First-principles data

Crystal, Space group, Case, Method, Result
Ba3ScNbO6Br, P4/nmm, -, r²SCAN+rVV10, mean atomic volume 17.0 Å³/atom
Y4Si9, P-6, (0001) surface plane, r²SCAN+rVV10, γ_surf 0.77 J m⁻²
HfNi4Ga, F-43m, -, r2SCAN, crystal density 10.65 g/cm³; formation energy with respect to competing phases 57 meV atom⁻¹; energy of cohesion 5.05 eV atom⁻¹; density of states at the Fermi energy 0.62 per eV per atom
SrAg4PbBi2Cr16O56, I4, -, r2SCAN, formation energy -1.63 eV atom⁻¹